Relaxed structures from a DFT study of NH adsorbed on Al/Co-terminated CoAl(110) precovered with 6.6 Al(CH3) per nm²

They can include metastable forms and reference structures, such as a clean host or a free molecule. Learned potentials proposed many of the starting structures, and made any amorphous part.

A slab (Al38C6Co32H19N), relaxed in rev-vdW-DF2 with the first 32 atoms held:
96
Lattice="9.8332 0 0 -3.2777 9.2708 0 0 0 22.5" pbc="T T F"
Al 0 0 6
Co 2.458 0 6
Al 4.917 0 6
Co 7.375 0 6
Co -0.819 2.318 6
Al 1.639 2.318 6
Co 4.097 2.318 6
Al 6.555 2.318 6
Al -1.639 4.635 6
Co 0.819 4.635 6
Al 3.278 4.635 6
Co 5.736 4.635 6
Co -2.458 6.953 6
Al 0 6.953 6
Co 2.458 6.953 6
Al 4.917 6.953 6
Co 0.819 1.159 8.007
Al 3.278 1.159 8.007
Co 5.736 1.159 8.007
Al 8.194 1.159 8.007
Al 0 3.477 8.007
Co 2.458 3.477 8.007
Al 4.917 3.477 8.007
Co 7.375 3.477 8.007
Co -0.819 5.794 8.007
Al 1.639 5.794 8.007
Co 4.097 5.794 8.007
Al 6.555 5.794 8.007
Al -1.639 8.112 8.007
Co 0.819 8.112 8.007
Al 3.278 8.112 8.007
Co 5.736 8.112 8.007
Co 2.445 0.017 10.031
Al 4.906 0.007 10.025
Co -0.811 2.311 10.021
Al 1.621 2.331 10.039
Co 4.077 2.325 10.031
Al 6.538 2.308 9.989
Al -1.632 4.631 9.99
Co 0.828 4.63 10.021
Al 3.283 4.647 10.022
Co 5.749 4.655 10.022
Al 4.926 6.947 9.978
Co 7.361 6.935 10.021
Al 0.004 6.973 9.989
Co 2.457 6.96 10.012
Co 4.09 9.27 10.012
Al 6.546 9.262 10.022
Co 7.345 3.423 11.925
Co -0.779 5.84 11.925
Al 3.266 1.167 12.022
Al 8.167 1.156 11.998
Al 4.903 3.506 11.978
Al 1.632 5.821 11.998
Co 4.096 5.911 12.049
Al -1.671 8.115 11.978
Al 3.227 8.148 12.012
Co 5.626 8.075 12.05
Co 0.792 1.165 12.135
Co 5.712 1.175 12.126
Al -0.079 3.533 12.102
Co 2.443 3.501 12.135
Co 0.796 8.129 12.126
Al 6.732 5.669 12.215
N 5.492 6.546 13.259
Al 6.652 2.545 13.908
Al 3.273 4.784 13.924
Al -0.183 6.787 13.908
Al 6.415 9.225 13.924
Al 1.676 2.292 14.004
Al 1.67 9.249 14.007
H 5.363 6.636 14.267
C 6.811 2.896 15.843
C 3.559 5.251 15.821
C -0.464 6.52 15.844
C 6.073 8.801 15.822
H 3.7 6.34 15.928
H 5.101 8.293 15.934
C 1.869 2.155 15.975
H 7.084 3.953 15.997
H -1.377 5.922 15.995
C 1.895 9.092 15.966
H 4.455 4.758 16.231
H 6.847 8.132 16.234
H 6.145 0.219 16.29
H 1.8 1.113 16.322
H 7.609 2.282 16.292
H 2.829 2.565 16.322
H 0.374 5.958 16.291
H 1.828 8.044 16.295
H 5.887 2.691 16.406
H -0.567 7.458 16.409
H 4.391 0.384 16.504
H 9.329 0.43 16.454
H 1.069 2.721 16.483
H 2.707 4.965 16.456

A slab (Al38C6Co32H19N), relaxed in rev-vdW-DF2 with the first 32 atoms held:
96
Lattice="9.8332 0 0 -3.2777 9.2708 0 0 0 22.5" pbc="T T F"
Al 0 0 6
Co 2.458 0 6
Al 4.917 0 6
Co 7.375 0 6
Co -0.819 2.318 6
Al 1.639 2.318 6
Co 4.097 2.318 6
Al 6.555 2.318 6
Al -1.639 4.635 6
Co 0.819 4.635 6
Al 3.278 4.635 6
Co 5.736 4.635 6
Co -2.458 6.953 6
Al 0 6.953 6
Co 2.458 6.953 6
Al 4.917 6.953 6
Co 0.819 1.159 8.007
Al 3.278 1.159 8.007
Co 5.736 1.159 8.007
Al 8.194 1.159 8.007
Al 0 3.477 8.007
Co 2.458 3.477 8.007
Al 4.917 3.477 8.007
Co 7.375 3.477 8.007
Co -0.819 5.794 8.007
Al 1.639 5.794 8.007
Co 4.097 5.794 8.007
Al 6.555 5.794 8.007
Al -1.639 8.112 8.007
Co 0.819 8.112 8.007
Al 3.278 8.112 8.007
Co 5.736 8.112 8.007
Al 0.002 0.017 9.998
Co 2.449 0.019 10.002
Al 4.933 0.013 10.001
Co 7.379 0.008 10.018
Al 1.634 2.316 10.05
Co 4.088 2.313 10.037
Al 6.555 2.323 10.039
Co 9.001 2.321 10.047
Co 0.807 4.628 10.025
Al 3.267 4.626 10.009
Co 5.744 4.639 10.011
Al 8.182 4.647 10.037
Co -2.449 6.941 9.992
Al -0.011 6.951 9.992
Co 2.454 6.956 9.98
Al 4.907 6.951 9.974
Co 4.062 5.8 11.944
Co 0.81 8.108 11.915
Co 5.745 8.11 11.882
Co 5.686 1.194 12.02
Al -0.022 3.481 12.027
Al 4.892 3.51 12.014
Al 1.626 5.828 11.986
Al -1.659 8.125 11.979
Al 3.294 1.11 12.082
Co 0.787 1.15 12.131
Al 8.151 1.155 12.118
Co 2.44 3.488 12.146
Co 7.339 3.56 12.112
Co -0.822 5.837 12.109
Al 6.481 5.865 12.106
Al 3.278 8.1 12.088
N 6.928 0.735 13.599
Al 3.335 4.891 13.923
Al 0.113 7.229 13.899
Al 6.33 9.039 13.897
Al 1.638 2.28 14.011
Al -1.568 4.669 13.988
Al 6.395 2.457 14.065
H 3.483 9.229 14.251
C 3.239 5.442 15.816
C 0.175 7.674 15.82
C 6.01 8.767 15.824
H 4.662 2.139 15.946
C 5.672 2.578 15.902
H 3.26 6.543 15.858
H 0.546 8.706 15.934
C 1.691 2.16 15.982
C -1.384 4.586 15.96
H 5.262 7.969 15.962
H 8.906 0.411 16.304
H 1.91 1.128 16.297
H 5.626 3.588 16.331
H -0.383 4.912 16.282
H 2.324 5.099 16.323
H -0.813 7.608 16.302
H 0.715 2.433 16.415
H 2.449 2.818 16.43
H 8.275 3.577 16.363
H 4.097 5.075 16.399
H 7.717 5.258 16.439
H 0.856 7.014 16.378
H -2.914 8.467 16.368
H 6.316 1.97 16.561

A slab (Al38C6Co32H19N), relaxed in rev-vdW-DF2 with the first 32 atoms held:
96
Lattice="9.8332 0 0 -3.2777 9.2708 0 0 0 22.5" pbc="T T F"
Al 0 0 6
Co 2.458 0 6
Al 4.917 0 6
Co 7.375 0 6
Co -0.819 2.318 6
Al 1.639 2.318 6
Co 4.097 2.318 6
Al 6.555 2.318 6
Al -1.639 4.635 6
Co 0.819 4.635 6
Al 3.278 4.635 6
Co 5.736 4.635 6
Co -2.458 6.953 6
Al 0 6.953 6
Co 2.458 6.953 6
Al 4.917 6.953 6
Co 0.819 1.159 8.007
Al 3.278 1.159 8.007
Co 5.736 1.159 8.007
Al 8.194 1.159 8.007
Al 0 3.477 8.007
Co 2.458 3.477 8.007
Al 4.917 3.477 8.007
Co 7.375 3.477 8.007
Co -0.819 5.794 8.007
Al 1.639 5.794 8.007
Co 4.097 5.794 8.007
Al 6.555 5.794 8.007
Al -1.639 8.112 8.007
Co 0.819 8.112 8.007
Al 3.278 8.112 8.007
Co 5.736 8.112 8.007
Al 0.011 0.007 10.024
Co 2.457 0.006 10.002
Co -0.814 2.338 10.031
Al 1.646 2.312 9.976
Co 4.091 2.317 10.002
Al 6.567 2.325 9.993
Co 0.802 4.623 10.031
Al 3.275 4.623 10.024
Co 5.739 4.644 10.039
Al 8.185 4.642 10.029
Al -0.003 6.939 9.993
Co 2.482 6.935 10.013
Co 7.368 6.947 10.039
Al 4.916 6.953 10.04
Al 1.645 9.266 9.98
Co 4.122 9.255 10.013
Co 5.775 1.167 11.924
Co 0.825 8.072 11.925
Al 8.21 1.149 11.99
Co 0.96 1.176 12.045
Co 2.489 3.338 12.046
Al 4.918 3.442 11.989
Al -0.053 3.514 12.047
Al 1.653 5.783 11.99
Al -1.605 8.122 11.989
Al 3.405 1.069 12.133
Co 7.362 3.46 12.124
Co -0.809 5.811 12.124
Co 4.089 5.785 12.136
Al 6.558 5.793 12.058
Co 5.742 8.123 12.136
Al 3.216 8.155 12.062
N 1.09 2.705 13.255
Al 0.138 0.05 13.923
Al 6.42 2.11 13.907
Al 3.276 4.49 13.923
Al 0.151 7.149 13.908
Al -1.584 4.596 14.001
Al 4.83 7.015 14.006
H 1.202 2.627 14.266
C 0.475 0.506 15.814
C 6.14 1.833 15.84
C 2.957 4.027 15.816
C 0.318 7.499 15.842
H 1.496 0.906 15.929
H 2.91 2.932 15.934
H 5.296 1.14 15.985
C -1.458 4.508 15.974
C 4.603 7.174 15.969
H 0.699 8.521 15.992
H -0.225 1.28 16.175
H 2.001 4.441 16.177
H 7.023 1.38 16.32
H 8.281 3.477 16.345
H -0.505 4.916 16.34
H 1.03 6.809 16.322
H 3.626 6.783 16.291
H 4.663 8.224 16.295
H 5.914 2.766 16.379
H 7.568 5.097 16.442
H -0.639 7.409 16.379
H 3.748 4.398 16.484
H 5.379 6.614 16.518
H -2.897 8.912 16.486

A slab (Al38C6Co32H19N), relaxed in rev-vdW-DF2 with the first 32 atoms held:
96
Lattice="9.8332 0 0 -3.2777 9.2708 0 0 0 22.5" pbc="T T F"
Al 0 0 6
Co 2.458 0 6
Al 4.917 0 6
Co 7.375 0 6
Co -0.819 2.318 6
Al 1.639 2.318 6
Co 4.097 2.318 6
Al 6.555 2.318 6
Al -1.639 4.635 6
Co 0.819 4.635 6
Al 3.278 4.635 6
Co 5.736 4.635 6
Co -2.458 6.953 6
Al 0 6.953 6
Co 2.458 6.953 6
Al 4.917 6.953 6
Co 0.819 1.159 8.007
Al 3.278 1.159 8.007
Co 5.736 1.159 8.007
Al 8.194 1.159 8.007
Al 0 3.477 8.007
Co 2.458 3.477 8.007
Al 4.917 3.477 8.007
Co 7.375 3.477 8.007
Co -0.819 5.794 8.007
Al 1.639 5.794 8.007
Co 4.097 5.794 8.007
Al 6.555 5.794 8.007
Al -1.639 8.112 8.007
Co 0.819 8.112 8.007
Al 3.278 8.112 8.007
Co 5.736 8.112 8.007
Al 0.002 0.017 9.998
Co 2.449 0.019 10.002
Al 4.932 0.012 10.001
Co 7.379 0.008 10.018
Co 4.088 2.313 10.037
Al 6.555 2.323 10.038
Co 9.001 2.321 10.047
Co 0.807 4.628 10.025
Al 3.267 4.627 10.009
Co 5.744 4.638 10.011
Al 8.182 4.646 10.037
Co -2.448 6.941 9.992
Al -0.011 6.951 9.993
Co 2.454 6.956 9.98
Al 4.908 6.951 9.974
Al 1.634 2.316 10.05
Co 4.063 5.801 11.942
Co 0.81 8.107 11.916
Co 5.746 8.109 11.882
Co 5.684 1.193 12.017
Al -0.022 3.481 12.029
Al 4.892 3.509 12.013
Al 1.627 5.828 11.987
Al -1.658 8.125 11.98
Al 3.293 1.11 12.081
Co 0.787 1.151 12.133
Al 8.151 1.154 12.116
Co 2.441 3.489 12.148
Co 7.338 3.558 12.112
Co -0.823 5.835 12.11
Al 6.481 5.864 12.105
Al 3.279 8.101 12.09
N 6.924 0.726 13.593
Al 3.342 4.891 13.923
Al 0.115 7.226 13.899
Al 6.329 9.04 13.898
Al 1.642 2.279 14.011
Al -1.573 4.669 13.989
Al 6.395 2.449 14.063
H 3.479 9.224 14.25
C 3.281 5.462 15.812
H 3.193 6.561 15.831
C 0.185 7.661 15.822
C 6.005 8.772 15.824
H 4.687 2.057 15.943
C 5.673 2.549 15.901
H 0.586 8.681 15.943
C 1.702 2.163 15.983
C -1.401 4.59 15.962
H 5.217 8.014 15.961
H 8.954 0.431 16.315
H 1.86 1.122 16.304
H 5.574 3.554 16.33
H -0.401 4.915 16.288
H 4.209 5.203 16.345
H -0.806 7.623 16.299
H 0.749 2.499 16.423
H 2.504 2.775 16.419
H 8.253 3.582 16.366
H 2.441 5.042 16.383
H 7.699 5.265 16.435
H 0.842 6.977 16.381
H -2.933 8.419 16.358
H 6.347 1.975 16.561

A slab (Al38C6Co32H19N), relaxed in rev-vdW-DF2 with the first 32 atoms held:
96
Lattice="9.8332 0 0 -3.2777 9.2708 0 0 0 22.5" pbc="T T F"
Al 0 0 6
Co 2.458 0 6
Al 4.917 0 6
Co 7.375 0 6
Co -0.819 2.318 6
Al 1.639 2.318 6
Co 4.097 2.318 6
Al 6.555 2.318 6
Al -1.639 4.635 6
Co 0.819 4.635 6
Al 3.278 4.635 6
Co 5.736 4.635 6
Co -2.458 6.953 6
Al 0 6.953 6
Co 2.458 6.953 6
Al 4.917 6.953 6
Co 0.819 1.159 8.007
Al 3.278 1.159 8.007
Co 5.736 1.159 8.007
Al 8.194 1.159 8.007
Al 0 3.477 8.007
Co 2.458 3.477 8.007
Al 4.917 3.477 8.007
Co 7.375 3.477 8.007
Co -0.819 5.794 8.007
Al 1.639 5.794 8.007
Co 4.097 5.794 8.007
Al 6.555 5.794 8.007
Al -1.639 8.112 8.007
Co 0.819 8.112 8.007
Al 3.278 8.112 8.007
Co 5.736 8.112 8.007
Al 0.017 0.002 10.029
Al 4.933 0.004 9.993
Co -0.819 2.332 10.033
Al 1.638 2.316 9.974
Co 4.107 2.322 10.015
Al 6.56 2.313 10.029
Co 0.815 4.621 10.018
Al 3.265 4.63 10.032
Co 5.729 4.629 10.039
Al 8.179 4.632 9.997
Co 2.479 6.933 10.015
Al 4.924 6.947 10.028
Al 0.006 6.95 9.981
Co 7.366 6.963 10.018
Co -0.825 9.27 9.998
Co 4.116 9.267 10.029
Co -0.834 5.781 11.932
Co 0.86 8.128 11.934
Al 3.328 1.117 12.003
Al 8.224 1.149 11.996
Co 2.478 3.366 12.045
Al 4.923 3.446 12.025
Al 6.56 5.8 12.017
Al 3.283 8.1 11.999
Co 5.752 1.13 12.125
Co 0.938 1.163 12.05
Al -0.056 3.529 12.056
Co 7.368 3.472 12.123
Al 1.579 5.832 12.06
Co 4.076 5.772 12.132
Al -1.541 8.067 12.066
Co 5.771 8.121 12.132
N 1.087 2.7 13.25
Al 0.158 0.031 13.934
Al 3.253 4.504 13.93
Al -1.51 4.858 13.918
Al 1.494 9.071 13.922
Al 6.626 2.271 13.994
Al 4.868 6.988 13.991
H 1.197 2.623 14.261
C 0.508 0.42 15.836
C 2.95 4.08 15.834
H 1.429 1.015 15.949
C -1.327 5.181 15.856
C 1.13 8.876 15.85
C 6.736 2.163 15.968
H 2.705 3.014 15.97
H -0.948 6.203 16.018
C 4.706 7.119 15.965
H 0.273 8.198 15.988
H 2.113 4.669 16.245
H 4.163 0.567 16.327
H -0.316 0.979 16.308
H 6.713 1.121 16.319
H -0.602 4.485 16.31
H 3.759 6.694 16.33
H 4.764 8.162 16.309
H 7.65 2.635 16.355
H 5.878 2.679 16.431
H 7.559 5.073 16.407
H 1.986 8.448 16.395
H -2.632 8.763 16.413
H 3.834 4.298 16.451
H 5.525 6.569 16.459

A slab (Al38C6Co32H18), relaxed in rev-vdW-DF2 with the first 32 atoms held:
94
Lattice="9.8332 0 0 -3.2777 9.2708 0 0 0 22.5" pbc="T T F"
Al 0 0 6
Co 2.458 0 6
Al 4.917 0 6
Co 7.375 0 6
Co -0.819 2.318 6
Al 1.639 2.318 6
Co 4.097 2.318 6
Al 6.555 2.318 6
Al -1.639 4.635 6
Co 0.819 4.635 6
Al 3.278 4.635 6
Co 5.736 4.635 6
Co -2.458 6.953 6
Al 0 6.953 6
Co 2.458 6.953 6
Al 4.917 6.953 6
Co 0.819 1.159 8.007
Al 3.278 1.159 8.007
Co 5.736 1.159 8.007
Al 8.194 1.159 8.007
Al 0 3.477 8.007
Co 2.458 3.477 8.007
Al 4.917 3.477 8.007
Co 7.375 3.477 8.007
Co -0.819 5.794 8.007
Al 1.639 5.794 8.007
Co 4.097 5.794 8.007
Al 6.555 5.794 8.007
Al -1.639 8.112 8.007
Co 0.819 8.112 8.007
Al 3.278 8.112 8.007
Co 5.736 8.112 8.007
Al 0.006 0.01 10.006
Co 2.466 0.011 10.031
Co 7.362 0 10.011
Co -0.805 2.32 10.016
Al 1.63 2.324 10.049
Co 4.089 2.307 10.031
Al 6.549 2.31 10.006
Co 0.822 4.621 10.017
Al 3.27 4.626 10.006
Co 5.738 4.638 9.995
Al 8.186 4.641 9.992
Al 4.926 6.946 9.99
Al 0.005 6.962 10.006
Co 2.454 6.965 10.012
Co 7.374 6.951 9.995
Al 1.647 9.265 10.045
Co 7.354 3.476 11.944
Co -0.826 5.814 11.944
Co 4.099 5.774 11.942
Co 5.756 8.117 11.941
Al 3.286 1.153 12.036
Al 8.19 1.164 11.996
Al 4.921 3.493 11.999
Al 1.633 5.796 11.996
Al -1.653 8.103 11.999
Co 0.808 1.164 12.138
Co 5.748 1.155 12.137
Al -0.07 3.526 12.115
Co 2.45 3.485 12.139
Co 0.827 8.102 12.137
Al 3.354 8.058 12.078
Al 6.553 5.796 12.181
Al 6.68 2.54 13.918
Al 3.399 4.862 13.918
Al -0.168 6.762 13.918
Al 6.381 9.082 13.918
Al 1.676 2.291 14.012
Al 1.716 9.216 14.012
C 3.541 5.228 15.849
C 6.079 8.826 15.848
C 6.82 2.904 15.851
C -0.464 6.512 15.851
C 1.839 2.172 15.98
H 7.035 3.974 15.999
H -1.397 5.946 16.001
H 3.843 6.277 15.995
H 5.182 8.202 15.991
C 1.919 9.073 15.972
H 6.162 0.211 16.304
H 1.772 1.132 16.331
H 7.651 2.335 16.3
H 2.79 2.594 16.337
H 4.315 4.597 16.316
H 0.354 5.927 16.304
H 1.862 8.026 16.303
H -2.908 8.295 16.316
H 9.212 0.497 16.399
H 5.908 2.652 16.412
H 2.603 5.06 16.398
H -0.537 7.457 16.41
H 4.403 0.359 16.499
H 1.026 2.736 16.469
